{"formula": "cubic silicon nitride", "case": "P_{Si}, lattice site 8a (0.12 0.12 0.12), growth environment most favourable for its incorporation", "xc": "r2SCAN with HSE06 band edges", "formation energy with the Fermi level at midgap [eV]": 0.71}
{"formula": "copper magnesium oxide (CuMg5O6)", "sg": "No. 12", "xc": "r2SCAN meta-GGA", "E above hull [meV per atom]": 42, "E_coh [eV atom⁻¹]": 5.02, "ρ_calc [g/cc]": 4.16}
{"formula": "TeSe", "sg": "No. 139", "case": "(112) facet, TeSe-terminated, with TeSe beneath", "xc": "r2SCAN+rVV10", "mean tensile surface stress (τ11 + τ22)/2 [N/m]": -0.5}
{"formula": "Y2Cu3Ga4Al", "sg": "P-4m2", "case": "(001) surface, ending in Cu over 2 Ga", "xc": "r2SCAN meta-GGA", "WF [eV]": 4.3}
{"formula": "NaPrTe2", "sg": "Fd-3m", "xc": "r2SCAN+rVV10 with HSE06 band edges", "p-type Fermi-level pinning energy relative to the valence band maximum [eV]": 0.21, "n-type doping limit below the CBM [eV]": -0.55}
{"formula": "ordered Sr0.5Ca0.5PdSn2", "sg": "No. 38", "case": "(100) facet, terminated by a half-occupied layer of Sn, with Sn and CaPd beneath and, on the other side, terminated by a half-occupied layer of Sn, with SrPd beneath", "xc": "r2SCAN meta-GGA", "average surface formation energy [J m-2]": 0.78, "directionally averaged mean tensile surface stress f [N/m]": 1.4}
{"formula": "monoclinic zirconium dioxide", "case": "Sc_{Zr}-F_{i}", "xc": "HSE06 hybrid DFT", "remark": "Sc_Zr–F_i can rearrange into a lower defect; shallow levels aren't counted", "most negative stable charge state [e]": -2}
{"formula": "manganese hexafluorosilicate", "sg": "No. 148", "case": "(0001) facet, terminated by a half-occupied layer of Mn, with 3 F beneath, from the bulk band edges", "xc": "r2SCAN+U", "electron affinity [eV]": 2.9}
{"formula": "SrCaO2", "sg": "I41/amd", "case": "Sr vacancy", "xc": "r2SCAN with HSE06 band edges", "number of unpaired electrons (q = -1)": 1, "number of unpaired electrons (q = -2)": 0.00}
{"formula": "C54 titanium disilicide", "sg": "No. 70", "case": "Ga in dilute solid solution", "xc": "r2SCAN meta-GGA", "remark": "it replaces Si; with a chemical potential of 0.0 eV for the replaced atom", "solution energy E_sol (elemental solute reference) [eV]": 0.49}
{"formula": "silicon", "case": "Se_{Si}, defect formation energy minimized over growth conditions", "xc": "r2SCAN with HSE06 band edges", "remark": "further charges may be stable", "formation energy with the Fermi level at midgap [eV]": 1.97}
{"formula": "barium hafnium sulfide (Ba2HfS4)", "sg": "No. 139", "case": "(001) facet, S-terminated, with Ba beneath, from the bulk band edges", "xc": "r2SCAN+rVV10", "electron affinity [eV]": 3.5}